Calculated properties

PdAsO4 (I41md) by r2SCAN+D3(BJ)-ATM → formation energy per atom -0.85 eV per atom
NiCu3 (P4/mmm) by DFT-PBEsol → formation energy per atom 0.01 eV per atom
IrKCs2F6 (Fm-3m) by optPBE-vdW (remark: doubtful: it includes the strain energy of another functional's geometry) → formation energy per atom -2.49 eV per atom
Hf3Au5 (P4/mmm) by TM (remark: doubtful: it includes the strain energy of another functional's geometry) → formation energy per atom -0.50 eV per atom
ZrRbKCl4Br2 (I-4) by DFT-PBEsol → formation energy per atom -1.92 eV per atom
Al4AgTi3 (P2/m) by PET-MAD-S 1.6 (machine-learned potential) → formation energy per atom -0.34 eV per atom
Fe2S3N (Pm) by DFT (LDA) (remark: doubtful: it includes the strain energy of another functional's geometry) → formation energy per atom -0.53 eV per atom
Fe2MnGeN (I4/mcm) by DFT (LDA) (remark: not the ground state; doubtful: it includes the strain energy of another functional's geometry) → formation energy per atom -0.40 eV per atom